Computed values

HSE06 run on Sr2AgSb (space group Fm-3m) finished: calculated direct band gap = 0.302 eV